- Ge(100)-(2×1):H with H–Ge–Ge–H dimers, surface Ge atom (bonded to 3 Ge, and to Sn of the adsorbate; level with the adsorbate-free surface's top heavy atom) beside the adsorbed product of the step Ge-H* + Sn(NMe2)4 → Ge-Sn(NMe2)3* + HNMe2, adsorbate coverage of 0.78 per nm²: r²SCAN on r²SCAN+rVV10 geometries (remark: the product may have lower forms) Bader effective charge of germanium in the ground state -0.11 e, Bader charge of Ge with the core hole (hole charge included) -0.44 e